Formula & Symmetry & Method & Remark & Highest optical phonon frequency at Γ [1/cm] \\
\hline
monoclinic Mg3Rh2Zn4 & C2/m, no. 12 & GGA-PBEsol & without LO-TO splitting & 327 \\
trigonal Sc2Pd3Al & P-3m1, no. 164 & PET-OMat-S (machine-learned potential) & without LO-TO splitting & 252 \\
Pt2AgTe3 & P-3m1 & GGA-PBEsol & without LO-TO splitting & 199 \\
tetragonal Mo4Rh5Zn & P4/mmm, no. 123 & PET-MAD-S 1.6 (machine-learned potential) & without LO-TO splitting & 239 \\
rhombohedral La2PTe & R3m, no. 160 & GGA-PBEsol & without LO-TO splitting & 256 \\
BaCoTe2O8 & C2/m & GGA-PBEsol & without LO-TO splitting & 773 \\
monoclinic ordered Sb2S1.5Te1.5 & P2/m, no. 10 & rVV10 & without LO-TO splitting & 228 \\
monoclinic Pt5Ni4 & C2/m, no. 12 & MEAM (force field) & without LO-TO splitting & 221 \\
tetragonal Nb8Sn & I4/mmm, no. 139 & MACE-MPA-0 (machine-learned potential) & without LO-TO splitting & 207 \\
Ca3CuN2O & P4/mmm & MACE-MPA-0 (machine-learned potential) & without LO-TO splitting & 661 \\
hexagonal Ta3S4 & P63/m, no. 176 & PET-OMat-S (machine-learned potential) & without LO-TO splitting & 394 \\
orthorhombic BaCuSnSb & Cmcm, no. 63 & PET-MAD-S 1.6 (machine-learned potential) & without LO-TO splitting & 167 \\
trigonal Na2LiCoH6 & P-3m1, no. 164 & GGA-PBEsol & without LO-TO splitting & 1817 \\
rhombohedral AcCuF6 & R-3m, no. 166 & GGA-PBEsol & without LO-TO splitting & 529 \\
tetragonal FeCo2Pt3Ni2 & P4mm, no. 99 & GGA-PBEsol & without LO-TO splitting & 263 \\
Pd2ZnIn2 & P4/mbm & PET-OMAD-S (machine-learned potential) & doubtful: it relaxed to a cell whose proportions differ from the given one's by over 8%; without LO-TO splitting & 211 \\
tetragonal Nb8Ir & I4/mmm, no. 139 & GGA-PBEsol & without LO-TO splitting & 235 \\
PbCd2ZnSe4 & Cm & GGA-PBEsol & without LO-TO splitting & 220 \\
trigonal HfZrC & P3m1, no. 156 & GGA-PBEsol & without LO-TO splitting & 572 \\
orthorhombic Cu2Zn3 & Fdd2, no. 43 & PET-OMAD-S (machine-learned potential) & without LO-TO splitting & 239 \\
hexagonal Mn3Ni & P63/mmc, no. 194 & PET-OMat-S (machine-learned potential) & without LO-TO splitting & 293 \\
trigonal CoAg & P-3m1, no. 164 & MACE-MPA-0 (machine-learned potential) & without LO-TO splitting & 228 \\
monoclinic Co3PtNi2 & C2/m, no. 12 & GGA-PBEsol & without LO-TO splitting & 287 \\
rhombohedral HgAsP & R3m, no. 160 & r2SCAN meta-GGA & without LO-TO splitting & 427 \\
tetragonal Zr2VSi2 & P4/mbm, no. 127 & MACE-MPA-0 (machine-learned potential) & without LO-TO splitting & 388 \\
NbIr8 & I4/mmm & GGA-PBEsol & without LO-TO splitting & 237 \\
orthorhombic Ca2MgPAs & Cmc21, no. 36 & PET-MAD-S 1.6+D3(BJ) (machine-learned potential) & without LO-TO splitting & 364 \\
Ru4Rh5 & I4/mmm & PET-OMAD-S (machine-learned potential) & without LO-TO splitting & 258 \\
TiNbWAl & P4mm & PET-OMat-S (machine-learned potential) & without LO-TO splitting & 290 \\
orthorhombic Zr6NO2 & Pnnm, no. 58 & GGA-PBEsol & without LO-TO splitting & 516 \\
orthorhombic BiInSe3 & Pnma, no. 62 & SevenNet-0 (machine-learned potential) & without LO-TO splitting & 193 \\
tetragonal CaZn4Al2 & I4/mmm, no. 139 & GGA-PBEsol & without LO-TO splitting & 428 \\